{"compound": "glassy InGaZnO4", "system": "O atom (bonded to 2 In and 2 Zn; 3.17 Å from the defect) at an O vacancy holding two H (charge 0; as two H on metals; the missing O was bonded to 3 In and 1 Zn; nearest metals Zn at 1.9 Å, In at 2.2 Å, In at 2.2 Å, In at 2.3 Å and Zn at 3.0 Å)", "method": "r2SCAN meta-GGA", "remark": "such values missed their lab check; a learned potential made the glass", "¹⁷O QCC (C_Q) [MHz]": -2.78, "EFG tensor asymmetry": 0.55}